First-principles data

NaLiNb2O6 (C2/c) | LDA (remark: doubtful: it includes the strain energy of another functional's geometry) | LiNbO3–NaNbO3 mixing energy (C2/c endmembers as reference) -9.240 meV atom⁻¹
Na3LiNb4O12 (No. 5) | SCAN (remark: doubtful: it includes the strain energy of another functional's geometry) | LiNbO3–NaNbO3 mixing energy (C2/c endmembers as reference) -4.604 meV atom⁻¹